Calculated properties

Formula & Symmetry & System & Theory & Computed energy gap [eV] \\
\hline
Ba-Cu-Sn compound BaCuSn & C2/m, No. 12 & - & DFT (LDA) & 0.00 \\
Nb-Co compound NbCo₃ & - & (0001) thin film, with a thickness of about 14 Å & DFT (LDA) & 0.00 \\